Simulation summary

AlH₂(N(CH₃)₂) adsorbed on Al-terminated RuAl(100) by rev-vdW-DF2 => longest Al-H bond length within the adsorbate 1.75 Å
AlH2(acac) adsorbed on Al/Rh-terminated RhAl(110), acac: acetylacetonate by rev-vdW-DF2 => longest Al-H bond length within the adsorbate 2.02 Å
AlH₂(Me-amd) on Ni(111), Me-amd: N,N'-dimethylacetamidinate by rev-vdW-DF2 (remark: some starts fell apart, so it may be short-lived) => longest Al-H bond length within the adsorbate 1.85 Å
AlH3(N(CH3)3) adsorbed on Al/Ni-terminated NiAl(110) precovered with 8.5 CO per nm², in-plane cell area 0.94 nm² by rev-vdW-DF2 => longest Al-H bond length within the adsorbate 1.73 Å